Simulation summary

Formula & Symmetry & Functional & Result \\
\hline
Fe4MnHf5 & #123 & r²SCAN & mean net atomic charge of Hf from Bader analysis 1.21 e; mean net atomic charge of Mn from Bader analysis -0.89 e; mean net atomic charge of Fe from Bader analysis -1.28 e \\
Pb3LiK3O8 & #166 & r²SCAN & mean net atomic charge of K from Bader analysis 0.85 e; mean net atomic charge of Li from Bader analysis 0.91 e; mean net atomic charge of Pb from Bader analysis 2.03 e; mean net atomic charge of O from Bader analysis -1.19 e \\
OsPr2NaO6 & #14 & r²SCAN & mean net atomic charge of Na from Bader analysis 0.86 e; mean net atomic charge of Pr from Bader analysis 2.23 e; mean net atomic charge of Os from Bader analysis 2.28 e; mean net atomic charge of O from Bader analysis -1.27 e \\
TlBaCs2Sb2 & #26 & r²SCAN+rVV10 & mean net atomic charge of Cs from Bader analysis 0.65 e; mean net atomic charge of Ba from Bader analysis 1.30 e; mean net atomic charge of Tl from Bader analysis -0.05 e; mean net atomic charge of Sb from Bader analysis -1.28 e \\
Ca2BaSi2 & #11 & r²SCAN & mean net atomic charge of Ba from Bader analysis 1.17 e; mean net atomic charge of Ca from Bader analysis 1.30 e; mean net atomic charge of Si from Bader analysis -1.89 e \\
ZnMnHf2 & #123 & r²SCAN & mean net atomic charge of Hf from Bader analysis 1.04 e; mean net atomic charge of Mn from Bader analysis -1.00 e; mean net atomic charge of Zn from Bader analysis -1.08 e \\
Y2B3C2 & #65 & r²SCAN & mean net atomic charge of Y from Bader analysis 1.75 e; mean net atomic charge of B from Bader analysis 0.64 e; mean net atomic charge of C from Bader analysis -2.70 e \\
Sn2In6Zn & #12 & r²SCAN & mean net atomic charge of Zn from Bader analysis -0.02 e; mean net atomic charge of In from Bader analysis 0.05 e; mean net atomic charge of Sn from Bader analysis -0.15 e \\
TaGe & #71 & r²SCAN & mean net atomic charge of Ta from Bader analysis 0.92 e; mean net atomic charge of Ge from Bader analysis -0.92 e \\
SnMnLi2Cl6 & #146 & r²SCAN+U & mean net atomic charge of Li from Bader analysis 0.92 e; mean net atomic charge of Mn from Bader analysis 1.47 e; mean net atomic charge of Sn from Bader analysis 1.36 e; mean net atomic charge of Cl from Bader analysis -0.78 e \\
Zn4NbTa & #216 & r²SCAN & mean net atomic charge of Ta from Bader analysis 0.61 e; mean net atomic charge of Nb from Bader analysis 0.70 e; mean net atomic charge of Zn from Bader analysis -0.33 e \\
C11H12N2O4S & #2 & r²SCAN+rVV10 & mean net atomic charge of C from Bader analysis 0.30 e; mean net atomic charge of H from Bader analysis 0.07 e; mean net atomic charge of O from Bader analysis -1.28 e; mean net atomic charge of N from Bader analysis -1.39 e; mean net atomic charge of S from Bader analysis 3.79 e \\
Na4Np3VS8 & R-3m & r²SCAN & mean net atomic charge of Na from Bader analysis 0.86 e; mean net atomic charge of Np from Bader analysis 1.93 e; mean net atomic charge of V from Bader analysis 1.34 e; mean net atomic charge of S from Bader analysis -1.32 e \\
Cr2LaRbO8 & #126 & r²SCAN & mean net atomic charge of Rb from Bader analysis 0.90 e; mean net atomic charge of La from Bader analysis 2.31 e; mean net atomic charge of Cr from Bader analysis 2.20 e; mean net atomic charge of O from Bader analysis -0.95 e \\
VBaKCl6 & #163 & r²SCAN+U+rVV10 & mean net atomic charge of K from Bader analysis 0.87 e; mean net atomic charge of Ba from Bader analysis 1.64 e; mean net atomic charge of V from Bader analysis 1.80 e; mean net atomic charge of Cl from Bader analysis -0.72 e \\
Pb5(AsO4)3Cl & P63/m & r²SCAN & mean net atomic charge of Pb from Bader analysis 1.49 e; mean net atomic charge of As from Bader analysis 2.77 e; mean net atomic charge of O from Bader analysis -1.25 e; mean net atomic charge of Cl from Bader analysis -0.74 e \\